Relaxed structures from a DFT study of S on O's site near the interface of amorphous HfO2 on monolayer MoS2

They can include metastable forms and reference structures, such as a clean host or a free molecule. Learned potentials proposed many of the starting structures, and made any amorphous part.

A periodic cell (H8Hf46Mo16O95S33, charge +4), relaxed in HSE06+D3(BJ):
198
Lattice="12.6898 0 0 0 10.9897 0 0 0 19.6023" pbc="T T T"
S 1.324 7.068 1.532
S 7.643 7.093 1.53
S 10.824 7.052 1.535
S 2.921 9.859 1.532
S 9.211 9.886 1.541
S 1.318 1.637 1.558
S 4.466 1.605 1.558
S 7.638 1.603 1.553
S 10.806 1.646 1.581
S 2.897 4.342 1.57
S 6.063 4.33 1.559
S 9.244 4.324 1.587
S 12.414 4.343 1.571
S 4.476 7.104 1.554
S 6.056 9.866 1.554
S 12.432 9.855 1.627
Mo 10.788 8.907 3.037
Mo 2.883 0.688 3.094
Mo 6.055 0.689 3.095
Mo 9.224 0.695 3.096
Mo 12.408 0.726 3.09
Mo 1.313 3.44 3.116
Mo 4.481 3.43 3.099
Mo 7.642 3.429 3.099
Mo 10.825 3.446 3.132
Mo 2.904 6.176 3.089
Mo 6.065 6.18 3.076
Mo 9.227 6.178 3.077
Mo 12.419 6.185 3.084
Mo 1.364 8.905 3.061
Mo 4.485 8.938 3.082
Mo 7.636 8.929 3.063
S 12.419 9.818 4.548
S 1.292 1.597 4.63
S 4.47 1.597 4.636
S 7.632 1.601 4.639
S 2.916 4.356 4.645
S 6.063 4.36 4.628
S 9.22 4.366 4.643
S 12.419 4.376 4.649
S 1.328 7.096 4.622
S 4.493 7.104 4.616
S 7.643 7.106 4.61
S 10.804 7.101 4.592
S 2.898 9.838 4.625
S 6.067 9.84 4.628
S 9.232 9.813 4.578
S 10.803 1.592 4.651
H 9.023 10.179 6.746
H 11.286 7.465 6.903
H 9.027 3.317 6.993
O 2.482 1.934 7.164
O 12.033 2.546 7.33
O 12.151 7.548 7.315
O 11.81 10.654 7.312
O 9.075 10.857 7.425
O 1.572 4.7 7.532
H 6.299 5.298 7.453
O 3.613 6.578 7.483
O 6.821 6.11 7.564
Hf 10.677 1.214 7.66
O 8.997 2.822 7.824
O 4.279 9.727 7.766
O 5.344 3.867 7.853
O 1.876 9.712 7.925
O 11.014 5.064 8.094
Hf 3.564 4.72 8.167
Hf 3.052 0.424 8.266
O 5.139 1.036 8.25
Hf 1.042 2.791 8.253
Hf 0.1 5.809 8.424
O 7.57 8.99 8.445
Hf 12.63 9.286 8.387
Hf 3.241 8.132 8.569
Hf 6.531 2.529 8.709
Hf 5.959 10.177 8.721
O 1.3 7.451 9.015
Hf 7.184 7.089 9.165
O 1.035 1.052 9.261
O 9.074 6.445 9.315
O 7.437 0.677 9.372
Hf 9.649 4.482 9.373
O 10.677 8.85 9.405
O 2.914 3.198 9.499
O 5.25 7.93 9.459
Hf 9.075 10.061 9.462
O 10.388 0.72 9.563
O 7.679 4.002 9.73
O 0.411 4.157 9.771
O 3.524 5.59 10.019
O 3.138 0.08 10.286
O 12.165 6.507 10.316
O 0.46 9.624 10.377
O 5.895 2.483 10.611
O 10.787 3.14 10.572
O 3.065 8.248 10.73
O 5.771 10.277 10.665
O 6.542 6.111 10.918
Hf 10.182 7.359 10.863
O 8.451 8.521 10.9
Hf 1.178 0.448 11.138
Hf 0.877 7.819 11.098
O 10.208 5.363 11.239
Hf 4.64 6.806 11.208
Hf 2.877 3.995 11.325
Hf 12.096 4.641 11.443
O 8.8 10.879 11.385
Hf 6.81 0.876 11.456
Hf 10.162 1.501 11.503
Hf 6.844 4.13 11.613
Hf 4.017 10.007 11.758
O 8.258 2.4 11.892
O 1.407 5.356 11.906
O 1.757 2.258 12.005
O 4.795 4.427 12.039
O 11.611 8.15 12.087
O 12.017 0.687 12.202
O 5.175 8.431 12.48
O 2.167 10.282 12.557
O 4.894 0.582 12.702
Hf 8.326 9.325 12.849
O 8.297 4.695 13.04
O 3.615 6.497 12.971
O 1.461 7.83 12.997
O 12.243 3.517 13.137
O 9.263 7.387 13.073
O 7.253 10.98 13.314
O 6.343 2.921 13.491
O 9.942 1.533 13.572
O 2.827 3.925 13.605
O 12.13 6.04 13.623
O 9.967 9.842 13.738
Hf 1.776 6.012 13.907
Hf 1.258 2.621 13.985
O 6.032 5.851 14.044
Hf 11.068 7.836 14.017
Hf 8.41 2.894 14.117
Hf 11.461 0.287 14.152
Hf 4.776 4.174 14.258
Hf 4.834 7.5 14.269
Hf 1.565 9.351 14.317
Hf 8.047 6.216 14.394
O 7.151 8.279 14.407
O 12.272 9.416 14.398
O 1.147 0.507 14.544
Hf 5.809 0.835 14.473
O 3.497 9.005 14.836
Hf 11.528 4.49 14.879
O 4.498 2.243 15.123
O 12.253 2.209 15.211
O 0.901 4.515 15.192
O 10.147 6.09 15.232
O 3.507 5.868 15.287
O 1.108 7.401 15.374
O 7.482 1.623 15.514
O 9.961 3.228 15.467
O 7.781 4.481 15.476
O 5.571 10.267 15.68
O 2.103 2.474 16.029
O 10.245 8.577 16.088
O 11.5 0.204 16.344
O 5.15 7.661 16.311
Hf 6.884 8.751 16.438
O 5.218 4.324 16.465
O 7.831 6.891 16.524
O 1.579 9.674 16.527
Hf 1.18 0.721 16.585
Hf 3.835 9.484 16.822
Hf 11.056 2.259 16.913
O 11.758 4.212 16.989
Hf 4.123 2.355 17.08
O 3.163 0.478 17.237
Hf 1.128 3.939 17.17
Hf 10.071 6.809 17.19
O 8.099 10.234 17.155
Hf 7.119 4.901 17.278
Hf 3.791 5.894 17.283
Hf 0.974 7.717 17.286
Hf 10.118 10.043 17.435
Hf 7.59 1.382 17.467
O 1.706 5.825 17.607
O 11.92 6.842 17.628
O 0.263 2.079 17.846
O 3.036 7.868 17.765
O 9.67 1.116 17.884
O 5.668 1.415 17.872
O 3.13 3.892 17.933
O 7.737 3.234 18.043
O 5.56 9.291 18.099
O 8.93 5.52 18.332
O 12.167 9.298 18.3
O 5.577 5.895 18.435
O 9.564 8.358 18.558
H 5.764 10.063 18.636
H 9.226 4.861 18.969
H 5.716 6.582 19.093
H 8.939 8.226 19.273
S 12.495 10.505 19.261

A periodic cell (H8Hf46Mo16O95S33, charge +3, net moment 1 μB), relaxed in HSE06+D3(BJ):
198
Lattice="12.6898 0 0 0 10.9897 0 0 0 19.6023" pbc="T T T"
S 1.104 1.323 1.611
S 4.276 1.32 1.583
S 7.468 1.332 1.594
S 10.634 1.336 1.649
S 2.69 4.059 1.593
S 5.874 4.07 1.568
S 9.07 4.073 1.61
S 12.227 4.07 1.605
S 1.119 6.822 1.58
S 4.277 6.831 1.578
S 7.466 6.836 1.575
S 10.645 6.81 1.611
S 2.699 9.576 1.586
S 5.87 9.583 1.601
S 9.025 9.619 1.645
S 12.23 9.556 1.646
Mo 2.698 0.411 3.134
Mo 5.867 0.42 3.127
Mo 1.118 3.154 3.149
Mo 4.292 3.155 3.112
Mo 7.457 3.168 3.117
Mo 2.709 5.901 3.111
Mo 5.876 5.91 3.096
Mo 9.038 5.914 3.127
Mo 12.238 5.907 3.134
Mo 1.133 8.638 3.134
Mo 10.63 8.648 3.141
Mo 4.287 8.658 3.12
Mo 7.442 8.653 3.128
Mo 9.031 0.432 3.173
Mo 12.227 0.403 3.161
Mo 10.647 3.179 3.164
S 5.871 4.089 4.638
S 4.3 6.819 4.636
S 7.444 6.823 4.649
S 1.119 1.316 4.678
S 4.288 1.332 4.66
S 10.63 1.338 4.698
S 7.427 1.353 4.681
S 2.73 4.078 4.658
S 9.03 4.093 4.673
S 12.24 4.1 4.682
S 1.148 6.808 4.665
S 10.625 6.813 4.662
S 9.027 9.545 4.654
S 12.237 9.538 4.66
S 2.713 9.563 4.667
S 5.863 9.573 4.669
H 9.037 10.16 6.687
H 11.337 7.455 6.859
H 9.026 3.369 7.071
O 2.531 2.043 7.167
O 12.071 2.612 7.317
O 12.187 7.55 7.302
O 11.936 10.729 7.261
H 6.327 5.398 7.422
O 9.198 10.807 7.381
Hf 10.743 1.235 7.55
O 1.643 4.78 7.55
O 6.748 6.263 7.55
O 3.687 6.632 7.607
O 5.386 3.897 7.794
O 4.352 9.833 7.789
O 8.992 2.827 7.875
O 1.945 9.809 7.917
O 5.228 1.109 8.24
Hf 1.077 2.87 8.25
Hf 3.639 4.743 8.217
Hf 3.136 0.545 8.27
O 11.068 5.053 8.265
Hf 0.004 9.323 8.32
Hf 0.162 5.859 8.467
O 7.614 9.011 8.465
Hf 6.633 2.597 8.626
Hf 3.293 8.256 8.551
Hf 6.025 10.243 8.803
O 1.343 7.539 8.998
O 1.086 1.147 9.248
Hf 7.247 7.092 9.19
O 7.558 0.683 9.284
O 9.137 6.433 9.354
O 10.748 8.844 9.355
Hf 9.162 10.081 9.398
O 10.492 0.746 9.475
O 3.012 3.213 9.525
Hf 9.688 4.413 9.496
O 5.342 8.1 9.513
O 7.584 4.317 9.559
O 0.6 4.274 9.796
O 3.736 5.543 10.124
O 3.185 0.206 10.291
O 0.469 9.732 10.289
O 12.269 6.564 10.39
O 6.029 2.537 10.521
O 11.139 3.175 10.534
O 3.104 8.31 10.686
O 5.815 10.578 10.742
Hf 10.254 7.345 10.818
O 8.515 8.539 10.843
O 6.545 6.197 11.004
Hf 1.198 0.528 11.114
Hf 0.961 7.976 11.067
O 8.597 2.617 11.158
Hf 4.684 6.983 11.188
O 10.313 5.346 11.28
Hf 7.156 1.042 11.403
Hf 10.348 1.574 11.361
Hf 3.016 3.99 11.37
O 8.96 10.91 11.359
Hf 6.937 4.155 11.513
Hf 12.254 4.682 11.49
Hf 4.077 10.19 11.792
O 1.554 5.38 11.924
O 1.792 2.326 12.016
O 11.688 8.317 12.016
O 4.955 4.211 12.24
O 12.092 0.75 12.263
O 5.26 8.583 12.419
O 2.101 10.228 12.412
Hf 8.346 9.299 12.756
O 4.548 0.601 13.044
O 3.843 6.486 13.048
O 9.38 7.379 12.972
O 1.565 7.871 12.962
O 6.883 2.42 13.086
O 8.284 4.679 13.066
O 7.163 10.856 13.162
O 12.289 3.595 13.284
O 9.837 1.617 13.415
O 2.82 4.022 13.633
O 12.238 6.161 13.559
O 9.974 9.783 13.738
Hf 1.881 6.081 13.895
Hf 11.221 7.966 13.862
Hf 1.333 2.621 14.005
O 6.142 5.934 14.15
Hf 11.263 0.338 14.168
Hf 5.098 7.707 14.234
Hf 8.524 3.001 14.279
Hf 4.69 4.494 14.319
O 7.255 8.299 14.322
Hf 1.694 9.46 14.278
Hf 5.925 0.951 14.373
Hf 8.154 6.289 14.39
O 1.733 0.593 14.549
O 12.346 9.572 14.493
O 3.651 9.096 14.739
Hf 11.613 4.754 14.943
O 4.853 2.574 15.074
O 0.946 4.629 15.233
O 10.239 6.385 15.236
O 12.488 1.827 15.295
O 1.288 7.507 15.314
O 10.245 3.295 15.378
O 3.526 5.9 15.385
O 7.575 1.789 15.632
O 7.963 4.576 15.566
O 5.823 10.408 15.686
O 2.295 2.678 16.033
O 10.73 0.361 16.129
O 5.365 7.884 16.228
O 9.308 8.979 16.372
O 1.814 9.749 16.449
O 7.855 6.972 16.504
Hf 7.128 9.01 16.485
Hf 1.511 0.829 16.572
O 5.309 4.54 16.58
Hf 4.054 9.558 16.738
Hf 11.198 2.306 16.93
Hf 4.277 2.599 17.035
O 11.857 4.317 16.994
O 3.458 0.609 17.104
Hf 1.224 4.048 17.197
Hf 9.95 7.209 17.191
O 11.881 7.485 17.214
Hf 1.127 7.837 17.213
Hf 7.175 5.143 17.349
Hf 3.856 5.989 17.387
Hf 7.59 1.715 17.637
O 1.701 5.966 17.692
O 3.212 7.961 17.704
Hf 9.872 10.449 17.696
O 7.878 10.621 17.708
O 0.411 2.193 17.783
O 5.681 1.731 18.026
O 3.216 4.054 17.99
O 9.672 1.555 18.057
O 5.705 9.298 18.103
O 7.705 3.555 18.274
O 9.076 5.758 18.322
O 5.659 6.2 18.469
S 0.501 10.276 18.602
O 11.73 10.789 18.65
O 9.925 8.613 18.744
H 5.955 9.999 18.712
H 5.79 7.048 18.906
H 9.388 5.111 18.961
H 10.437 8.445 19.54

A periodic cell (H8Hf46Mo16O95S33, charge +3, net moment 1 μB), relaxed in HSE06+D3(BJ):
198
Lattice="12.6898 0 0 0 10.9897 0 0 0 19.6023" pbc="T T T"
S 7.611 1.601 1.55
S 7.617 7.081 1.528
S 9.208 9.876 1.541
S 1.27 1.609 1.598
S 4.427 1.603 1.569
S 10.809 1.617 1.609
S 2.857 4.339 1.601
S 6.027 4.335 1.56
S 9.23 4.324 1.587
S 12.396 4.332 1.603
S 10.825 7.048 1.588
S 1.294 7.071 1.576
S 4.434 7.096 1.571
S 2.868 9.854 1.558
S 6.017 9.859 1.558
S 12.403 9.891 1.63
Mo 2.859 0.684 3.119
Mo 6.026 0.688 3.094
Mo 9.193 0.69 3.098
Mo 12.383 0.692 3.148
Mo 1.284 3.426 3.15
Mo 4.455 3.425 3.112
Mo 7.617 3.429 3.093
Mo 10.801 3.438 3.15
Mo 2.876 6.175 3.123
Mo 6.038 6.18 3.082
Mo 9.194 6.173 3.089
Mo 12.405 6.169 3.127
Mo 1.3 8.916 3.096
Mo 4.45 8.93 3.095
Mo 7.612 8.918 3.053
Mo 10.798 8.921 3.071
S 4.455 1.593 4.648
S 7.601 1.601 4.635
S 6.044 4.357 4.628
S 4.474 7.103 4.635
S 7.614 7.109 4.612
S 10.773 7.096 4.611
S 2.872 9.834 4.643
S 6.047 9.836 4.623
S 9.195 9.809 4.57
S 12.393 9.803 4.619
S 1.277 1.584 4.665
S 10.755 1.581 4.672
S 2.896 4.346 4.669
S 9.185 4.359 4.65
S 12.389 4.358 4.682
S 1.304 7.097 4.657
H 9.04 10.119 6.694
H 11.298 7.402 6.853
H 9.014 3.318 7.097
O 2.521 1.975 7.185
O 12.044 2.542 7.316
O 12.141 7.48 7.311
O 11.854 10.643 7.273
H 6.312 5.333 7.397
O 9.139 10.769 7.395
O 6.755 6.186 7.526
Hf 10.703 1.181 7.59
O 1.592 4.705 7.555
O 3.649 6.543 7.589
O 5.343 3.811 7.789
O 4.304 9.743 7.79
O 8.968 2.755 7.884
O 1.893 9.724 7.91
O 5.186 1.016 8.234
Hf 3.593 4.658 8.21
Hf 3.093 0.454 8.274
Hf 1.046 2.792 8.259
O 11 4.977 8.268
Hf 12.642 9.25 8.334
Hf 0.101 5.777 8.47
Hf 3.239 8.164 8.542
O 7.58 8.929 8.467
Hf 6.581 2.507 8.629
Hf 5.983 10.151 8.8
O 1.289 7.454 8.998
O 1.029 1.056 9.24
Hf 7.202 7.011 9.19
O 7.51 0.601 9.299
O 9.087 6.355 9.398
O 10.701 8.769 9.385
Hf 9.117 10.004 9.416
O 10.45 0.671 9.502
O 2.955 3.134 9.533
Hf 9.635 4.347 9.519
O 5.298 8.007 9.499
O 7.535 4.22 9.563
O 0.531 4.182 9.788
O 3.679 5.461 10.118
O 3.133 0.138 10.292
O 0.415 9.652 10.303
O 12.211 6.476 10.394
O 5.966 2.444 10.52
O 11.073 3.092 10.548
O 3.056 8.237 10.668
O 5.762 10.483 10.735
Hf 10.208 7.273 10.868
O 8.461 8.47 10.854
O 6.482 6.107 10.999
Hf 1.144 0.452 11.118
Hf 0.898 7.889 11.073
O 8.528 2.523 11.196
Hf 4.622 6.904 11.183
O 10.272 5.266 11.313
Hf 7.087 0.951 11.417
Hf 10.284 1.494 11.392
Hf 2.958 3.905 11.378
O 8.908 10.832 11.377
Hf 6.862 4.066 11.51
Hf 12.204 4.587 11.49
Hf 4.023 10.111 11.79
O 1.493 5.288 11.919
O 1.711 2.253 12.024
O 11.649 8.201 12.079
O 4.888 4.116 12.243
O 12.036 0.665 12.28
O 5.194 8.499 12.411
O 2.058 10.171 12.417
Hf 8.307 9.22 12.774
O 1.553 7.79 12.93
O 4.52 0.528 13.026
O 8.204 4.583 13.039
O 3.783 6.401 13.046
O 9.325 7.31 12.97
O 6.805 2.332 13.109
O 7.111 10.767 13.177
O 12.223 3.536 13.303
O 9.793 1.521 13.448
O 2.765 3.919 13.641
O 12.229 6.11 13.641
O 9.924 9.696 13.785
Hf 1.838 5.992 13.894
Hf 1.265 2.54 14.028
Hf 11.168 7.861 13.954
O 6.048 5.841 14.149
Hf 11.233 0.235 14.179
Hf 5.031 7.625 14.227
Hf 8.458 2.91 14.274
Hf 4.636 4.373 14.333
Hf 8.061 6.188 14.34
O 7.18 8.21 14.308
Hf 1.667 9.363 14.275
Hf 5.87 0.854 14.391
O 12.322 9.484 14.476
O 1.65 0.508 14.576
O 3.641 9.083 14.736
Hf 11.558 4.689 14.97
O 4.777 2.454 15.104
O 10.039 6.173 15.141
O 12.398 1.759 15.296
O 0.898 4.526 15.26
O 1.441 7.455 15.263
O 10.162 3.227 15.394
O 3.48 5.751 15.398
O 7.83 4.463 15.533
O 7.548 1.676 15.648
O 5.777 10.345 15.74
O 2.211 2.552 16.065
O 10.74 0.222 16.189
O 5.306 7.805 16.215
O 9.221 8.895 16.371
O 7.797 6.872 16.479
O 11.793 7.299 16.527
Hf 7.049 8.921 16.492
O 1.731 9.65 16.476
Hf 1.411 0.692 16.592
O 5.245 4.411 16.619
Hf 3.964 9.446 16.758
Hf 11.106 2.233 16.914
O 11.784 4.225 17.022
Hf 4.198 2.472 17.059
Hf 9.89 7.099 17.058
O 3.361 0.5 17.163
Hf 1.146 3.924 17.218
Hf 1.031 7.696 17.157
Hf 7.12 5.042 17.33
Hf 3.779 5.855 17.392
Hf 7.549 1.604 17.653
O 1.59 5.841 17.715
O 3.133 7.815 17.655
Hf 9.835 10.326 17.724
O 0.291 2.068 17.807
O 7.851 10.501 17.754
O 5.646 1.636 18.033
O 3.134 3.931 18.013
O 9.67 1.401 18.111
O 5.636 9.166 18.127
O 7.722 3.456 18.234
O 9.057 5.688 18.271
O 5.597 6.122 18.446
O 10.158 8.469 18.632
O 0.204 8.88 18.633
S 12.551 10.402 18.604
H 5.709 7.008 18.812
H 5.88 9.842 18.767
H 9.385 5.039 18.9
H 10.706 8.244 19.394

A periodic cell (H8Hf46Mo16O95S33, charge +2), relaxed in HSE06+D3(BJ):
198
Lattice="12.6898 0 0 0 10.9897 0 0 0 19.6023" pbc="T T T"
S 5.903 4.083 1.548
S 7.501 6.839 1.544
S 1.14 1.342 1.607
S 4.301 1.339 1.567
S 7.502 1.342 1.555
S 10.691 1.342 1.623
S 2.719 4.075 1.592
S 9.113 4.083 1.582
S 12.269 4.081 1.597
S 1.151 6.835 1.577
S 4.302 6.842 1.564
S 10.687 6.827 1.584
S 2.726 9.592 1.569
S 5.897 9.597 1.572
S 9.089 9.602 1.575
S 12.255 9.591 1.635
Mo 2.733 0.425 3.125
Mo 5.903 0.433 3.096
Mo 9.071 0.43 3.12
Mo 4.327 3.169 3.102
Mo 7.496 3.178 3.086
Mo 10.681 3.185 3.144
Mo 2.742 5.917 3.11
Mo 5.911 5.923 3.075
Mo 9.077 5.924 3.099
Mo 12.268 5.919 3.125
Mo 1.161 8.658 3.12
Mo 4.319 8.672 3.1
Mo 7.484 8.665 3.082
Mo 10.671 8.659 3.115
Mo 12.263 0.416 3.158
Mo 1.154 3.167 3.151
S 4.332 1.343 4.645
S 7.473 1.357 4.638
S 5.917 4.101 4.616
S 9.063 4.102 4.646
S 4.341 6.837 4.623
S 7.483 6.843 4.617
S 10.653 6.827 4.642
S 5.91 9.586 4.634
S 9.059 9.557 4.61
S 1.156 1.326 4.676
S 10.646 1.34 4.674
S 2.77 4.093 4.657
S 12.264 4.109 4.673
S 1.176 6.828 4.657
S 12.267 9.547 4.652
S 2.748 9.575 4.652
H 9.009 10.127 6.669
H 11.317 7.429 6.849
H 9.001 3.356 7.09
O 2.517 2.026 7.189
O 12.049 2.574 7.321
O 12.154 7.517 7.317
O 11.904 10.691 7.27
H 6.31 5.377 7.417
O 9.168 10.77 7.367
Hf 10.713 1.202 7.537
O 6.745 6.234 7.546
O 1.606 4.749 7.567
O 3.658 6.59 7.614
O 5.355 3.863 7.799
O 4.321 9.8 7.791
O 8.959 2.797 7.882
O 1.916 9.779 7.924
O 5.202 1.074 8.24
Hf 3.606 4.702 8.23
Hf 3.111 0.514 8.281
Hf 1.048 2.838 8.267
O 11.027 5.006 8.29
Hf 12.666 9.291 8.339
Hf 0.12 5.822 8.485
O 7.589 8.973 8.457
Hf 6.607 2.565 8.63
Hf 3.26 8.221 8.551
Hf 6 10.204 8.8
O 1.308 7.505 9.001
Hf 7.223 7.056 9.2
O 7.529 0.648 9.277
O 1.065 1.111 9.257
O 9.112 6.394 9.393
O 10.726 8.817 9.377
Hf 9.133 10.046 9.391
O 10.458 0.718 9.46
O 2.977 3.182 9.549
Hf 9.652 4.377 9.535
O 5.318 8.062 9.505
O 7.543 4.295 9.562
O 0.565 4.236 9.81
O 3.711 5.506 10.134
O 3.173 0.185 10.299
O 0.45 9.703 10.307
O 12.236 6.525 10.406
O 5.994 2.501 10.521
O 11.119 3.143 10.557
O 3.078 8.285 10.675
O 5.799 10.537 10.737
O 8.479 8.514 10.829
Hf 10.23 7.316 10.856
O 6.506 6.168 11.014
Hf 1.18 0.507 11.132
O 8.567 2.586 11.129
Hf 0.927 7.939 11.08
Hf 4.644 6.962 11.189
O 10.3 5.312 11.316
O 8.928 10.88 11.35
Hf 7.121 1.011 11.406
Hf 10.316 1.537 11.352
Hf 2.982 3.96 11.397
Hf 6.888 4.123 11.518
Hf 12.235 4.639 11.519
Hf 4.062 10.177 11.81
O 1.526 5.359 11.928
O 1.748 2.307 12.048
O 11.673 8.272 12.056
O 12.061 0.721 12.245
O 4.918 4.169 12.258
O 5.243 8.559 12.405
O 2.099 10.231 12.427
Hf 8.323 9.271 12.744
O 9.351 7.365 12.94
O 1.572 7.861 12.941
O 4.582 0.612 13.012
O 8.241 4.649 13.039
O 6.876 2.396 13.091
O 3.815 6.47 13.053
O 7.155 10.832 13.169
O 12.281 3.615 13.348
O 9.826 1.611 13.394
O 12.263 6.191 13.636
O 2.793 3.992 13.655
O 9.955 9.754 13.722
Hf 1.868 6.067 13.913
Hf 11.188 7.941 13.919
Hf 1.305 2.601 14.062
Hf 11.241 0.307 14.154
O 6.09 5.901 14.153
Hf 5.076 7.69 14.226
Hf 8.524 2.987 14.278
Hf 8.105 6.26 14.35
O 7.227 8.271 14.3
Hf 1.698 9.432 14.296
Hf 5.93 0.933 14.388
Hf 4.667 4.448 14.351
O 12.33 9.552 14.518
O 1.707 0.568 14.576
O 3.69 9.151 14.703
Hf 11.604 4.821 15.029
O 4.821 2.522 15.1
O 10.081 6.303 15.14
O 12.444 1.746 15.324
O 0.942 4.619 15.293
O 1.459 7.529 15.28
O 10.239 3.325 15.368
O 3.52 5.834 15.409
O 7.902 4.545 15.539
O 7.59 1.763 15.641
O 5.837 10.419 15.722
O 10.5 0.41 16.029
O 2.248 2.628 16.073
O 5.36 7.885 16.205
O 9.289 8.943 16.344
O 7.841 6.945 16.498
Hf 7.113 8.99 16.487
O 1.835 9.705 16.458
Hf 1.445 0.742 16.614
O 5.298 4.484 16.608
O 11.884 7.164 16.636
Hf 4.017 9.519 16.739
Hf 11.164 2.297 16.91
O 11.822 4.282 17.045
Hf 4.246 2.523 17.061
Hf 9.965 7.178 17.106
O 3.422 0.568 17.168
Hf 1.199 4.002 17.245
Hf 1.096 7.776 17.199
Hf 7.172 5.109 17.334
Hf 3.83 5.921 17.409
Hf 7.618 1.657 17.65
Hf 9.934 10.418 17.646
O 3.203 7.886 17.66
O 0.344 2.18 17.822
O 1.674 5.91 17.765
O 7.933 10.553 17.753
O 5.711 1.701 18.023
O 3.201 3.987 18.019
O 9.737 1.483 18.126
O 5.696 9.252 18.108
O 7.776 3.514 18.223
O 9.081 5.776 18.301
S 12.609 10.641 18.443
O 5.654 6.181 18.452
O 0.22 9.027 18.541
O 10.415 8.588 18.587
H 5.939 9.933 18.742
H 5.777 7.055 18.84
H 11.371 8.571 18.848
H 9.424 5.133 18.928
